Simulation summary

GGA-PBEsol gives MoPAs (110) (Cmc21, no. 36) (12.4 Å film) a density of states within about 0.2 eV of the Fermi energy of 0.513 states/eV per atom. GGA-PBE predicts that a (100) film of Ta3B2 (about 9 Å thick, with Mo for the outermost Ta) has a density of states within about 0.2 eV of the Fermi energy of 0.597 states/eV per atom. LDA predicts that PdAl2 (311) (Fm-3m, no. 225) (3.6 Å film) (remark: doubtful) has a density of states within about 0.2 eV of the Fermi energy of 0.685 states/eV per atom. GGA-PBEsol gives the (11-20) surface of BaSn5 (P6/mmm) (5.3 Å film) (remark: doubtful) a density of states within about 0.2 eV of the Fermi energy of 0.420 states/eV per atom. GGA-PBE predicts that TiRh (P-6m2, no. 187) has a density of states within about 0.2 eV of the Fermi energy of 1.454 states/eV per atom and an average electron speed at the Fermi level of 2.672 10⁵ m/s. r²SCAN gives Zr (zirconium) (Fm-3m, no. 225) a density of states within about 0.2 eV of the Fermi energy of 1.422 states/eV per atom and an average electron speed at the Fermi level of 4.951 10⁵ m/s. GGA-PBE gives TaNbW2O8 (010) (Cmm2, no. 35) (10.5 Å film) a density of states within about 0.2 eV of the Fermi energy of 0.410 states/eV per atom. LDA gives a film, in (110) orientation, of AlCu (about 14 Å thick) (remark: doubtful) a density of states within about 0.2 eV of the Fermi energy of 0.349 states/eV per atom. rev-vdW-DF2 predicts that GeTe3S (Cm) has a density of states within about 0.2 eV of the Fermi energy of 0.285 states/eV per atom. r²SCAN+SOC gives the (001) face of Nb (niobium) (4.9 Å film) a density of states within about 0.2 eV of the Fermi energy of 0.880 states/eV per atom. PBE+rVV10L predicts that a (100) film of TiMoSi2 (about 8 Å thick (on the ordered crystal's own axes), with Zr for the outermost Ti) has a density of states within about 0.2 eV of the Fermi energy of 0.628 states/eV per atom. GGA-PBEsol gives CoNiSi4 (101) (P4/mmm, no. 123) (6.2 Å film) (remark: doubtful: the k-mesh, or the interpolation on it, may be too coarse) a density of states within about 0.2 eV of the Fermi energy of 0.221 states/eV per atom. GGA-PBE predicts that NaNiSe2 (001) (C2/c, no. 15) (7.3 Å film) has a density of states within about 0.2 eV of the Fermi energy of 0.683 states/eV per atom. GGA-PBE gives HfNi2Si2 (100) (I4/mmm, no. 139) (3.7 Å film) a density of states within about 0.2 eV of the Fermi energy of 0.600 states/eV per atom. GGA-PBEsol gives LaIrSi3 (100) (I4mm, no. 107) (6.4 Å film) a density of states within about 0.2 eV of the Fermi energy of 0.405 states/eV per atom. GGA-PBE gives BaAl4 (I4/mmm, no. 139) a density of states within about 0.2 eV of the Fermi energy of 0.268 states/eV per atom. GGA-PBE gives B2 nickel monoaluminide (Pm-3m, no. 221) a density of states within about 0.2 eV of the Fermi energy of 0.411 states/eV per atom and an average electron speed at the Fermi level of 7.397 10⁵ m/s. LDA gives NiAs-type SnCu (10-10) (14.6 Å film) (remark: doubtful) a density of states within about 0.2 eV of the Fermi energy of 0.388 states/eV per atom. r²SCAN gives a free-standing 2D crystal of 2H-tantalum disulfide (P63/mmc, no. 194) (2 layers) a density of states within about 0.2 eV of the Fermi energy of 0.722 states/eV per atom. GGA-PBE gives La3Ga (111) (Pm-3m, no. 221) (5.7 Å film) a density of states within about 0.2 eV of the Fermi energy of 1.299 states/eV per atom. r²SCAN predicts that HfZrTiN3 (Imm2, no. 44) has a density of states within about 0.2 eV of the Fermi energy of 0.381 states/eV per atom. rev-vdW-DF2 predicts that a free-standing 2D crystal of CdI2-type iron(II) iodide (2 layers) has a density of states within about 0.2 eV of the Fermi energy of 1.105 states/eV per atom, a spin polarisation near the Fermi level of -96.61 % and a highest spin moment of any atom of 3.361 Bohr magnetons. PW91 gives a film, in (11-20) orientation, of TiS (titanium monosulfide) (about 11 Å thick, with O for the outermost S) a density of states within about 0.2 eV of the Fermi energy of 0.514 states/eV per atom. GGA-PBEsol gives MgHf2N3I (110) (P4/mmm, no. 123) (11.2 Å film) a density of states within about 0.2 eV of the Fermi energy of 0.297 states/eV per atom.